Calculated properties

1. magnesium iron ruthenium oxide (Mg2FeRuO6) (R3), at 300 K: r²SCAN+U size of cubic forces relative to harmonic forces in per cent for classical thermal motion 15, percentage of the inverse lifetime of heat-carrying phonons due to four-phonon collisions 4, 100 × κ_C/(κ_P + κ_C) 2